First-principles data

formula, space group, system, method, result, experiment
SrPd2As2, I4/mmm, -, r2SCAN, unit-cell parameter a 4.395 Å; unit cell dimension c 10.32 Å; crystal density 7.502 g/cm3; avg. NN distance rNN 2.716 Å, "a = 4.383, c = 10.179 Å"
BiBr6In, -, 2D slab, PBEsol, unit-cell parameter a 7.007 Å; avg. NN distance rNN 2.711 Å; distance between the outermost atomic planes 3.188 Å; distance from bromine to the closest atom in its first coordination shell 2.689 Å; maximum first-shell bond length around bromine 2.865 Å, -
CdMgTe2, "P3m1, #156", at 4 GPa, PBEsol, unit-cell parameter a 4.446 Å; unit cell dimension c 7.256 Å; crystal density 5.239 g/cm3; avg. NN distance rNN 2.714 Å; distance from tellurium to the closest atom in its first coordination shell 2.702 Å; maximum first-shell bond length around tellurium 2.741 Å, -
Fe2Ir2Li5O10, "C2, #5", -, PBE+U, unit-cell parameter a 5.129 Å; lattice constant b 15.25 Å; unit cell dimension c 5.132 Å; angle between the a and c axes of the conventional cell 108.7 °, -
spinel CdCr2S4, Fd-3m, -, r2SCAN, unit-cell parameter a 10.28 Å; crystal density 4.209 g/cm3; avg. NN distance rNN 2.435 Å, "a = 10.21 Å (spinel), density 4.243 g/cm³ (spinel, 298 K)"
ScInGaAlO6, R3, +1.5% biaxial strain in the (0001) plane, PBE, unit-cell parameter a 5.295 Å; unit cell dimension c 13.60 Å; crystal density 5.319 g/cm3; avg. NN distance rNN 1.981 Å; distance from scandium to the closest atom in its first coordination shell 2.104 Å; maximum first-shell bond length around scandium 2.198 Å, -
InGaN2, P3m1, -, PBEsol, unit-cell parameter a 3.354 Å; unit cell dimension c 5.500 Å; crystal density 6.587 g/cm3; avg. NN distance rNN 1.993 Å; distance from indium to the closest atom in its first coordination shell 2.103 Å; maximum first-shell bond length around indium 2.171 Å, -
CrCuO2, "C2/m, #12", -, PBEsol, unit-cell parameter a 4.931 Å; lattice constant b 2.958 Å; unit cell dimension c 5.962 Å; crystal density 5.835 g/cm3; avg. NN distance rNN 1.872 Å; angle between the a and c axes of the conventional cell 105.1 °, -